Calculated properties

crystal, case, method, remark, result
N diffusion along the Σ5(210)[001] STGB in fcc Ag, -, DFT (PBEsol), the same calculation in r2SCAN missed its lab check, migration activation energy Em of the N interstitial along [001] 0.27 eV; migration activation energy Em of the N interstitial along [1-20] 0.42 eV
N interface diffusion at the Cu(111) ∥ Ti(0001) CSL interface, "commensurate 4:3 supercell, rotated 30°, with Ti strained -0.6%/-0.6%", RPBE, the same calculation in r2SCAN missed its lab check; an idealized interface; the defect probably lies lower away from the interface, migration activation energy Em of the N interstitial along [-101] 0.29 eV; migration activation energy Em of the N interstitial along [1-21] 0.29 eV
N diffusion along the coincidence interface of Cu(111) with O-terminated α-quartz SiO2(0001), "4:1 lattice match, 0° rotation, strains of 2.8% and 2.8% in SiO2", DFT (PBEsol), the same calculation in r2SCAN missed its lab check; an idealized interface; some host atoms leave their sites in the lowest form, migration activation energy Em of the N interstitial along [-101] 0.53 eV; migration activation energy Em of the N interstitial along [1-21] 0.53 eV